DFT results

Task: estimate the r2SCAN+rVV10 result for the In (001) (I4/mmm)/BaHCl (001) (P4/nmm) interface.
Answer: shortest nearest-neighbor distance across the interface 3.10 angstrom and interface dipole potential step ΔV 0.0724 eV

Task: estimate the DFT-r2SCAN result for the (103) surface of LaGa2Al2 (I4/mmm).
Answer: surface formation energy 0.82 J/m²

Q: What does r2SCAN+rVV10 with HSE06 band edges give for the CuI (11-20) (P6$_3$mc)/BiVO$_4$ (010) (C2/c) interface?
A: The E$_v$(CuI) - E$_v$(BiVO$_4$) is 2.19 eV and the E$_c$(CuI) - E$_c$(BiVO$_4$) is 1.64 eV.

Q: What does r2SCAN+rVV10 with HSE06 band edges give for Cmc21 Cs2Se3(010) on Fm-3m MgS(100)?
A: The E$_v$(Cs$_2$Se$_3$) - E$_v$(MgS) is 0.538 eV and the E$_c$(Cs$_2$Se$_3$) - E$_c$(MgS) is -1.66 eV.

Task: estimate the r2SCAN+rVV10 result for Fm-3m Rb2O(110) on P63mc CdSe(10-10).
Answer: work of interfacial separation 0.786 J/m², shortest nearest-neighbor distance across the interface 2.08 angstrom and interface dipole potential step ΔV -2.54 eV

Task: estimate the r2SCAN+rVV10 result for the BiCuS$_2$ (001) (Pnma)/TaON (111) (P2$_1$/c) interface.
Answer: work of interfacial separation 0.740 J/m², shortest nearest-neighbor distance across the interface 1.99 angstrom and interface dipole potential step ΔV -0.104 eV

Task: estimate the DFT-r2SCAN result for MnCo$_2$Ga$_8$ (Cmmm) (remark: the magnetic order is undecided).
Answer: maximum local magnetic moment 2.91 μB, volume magnetization μ$_{0M}$ 0.00 T, spin polarization ratio at the Fermi energy (absolute value) 0.00 % and energy change from FM to the most stable non-FM ordering -2 meV per magnetic atom

Q: What does HSE06+SOC give for the junction between MgSSe (Se content 6.25%) and HgZnSe (Hg content 31.25%), pseudomorphic on InP(001)?
A: The E$_c$(Hg$_{0.3125}$Zn$_{0.6875}$Se) - E$_c$(MgS$_{0.9375}$Se$_{0.0625}$) is -1.47 eV, the E$_v$(MgS$_{0.9375}$Se$_{0.0625}$) - E$_v$(Hg$_{0.3125}$Zn$_{0.6875}$Se) is -1.43 eV, the calculated bandgap of MgS$_{0.9375}$Se$_{0.0625}$ is 4.12 eV and the calculated bandgap of Hg$_{0.3125}$Zn$_{0.6875}$Se is 1.21 eV.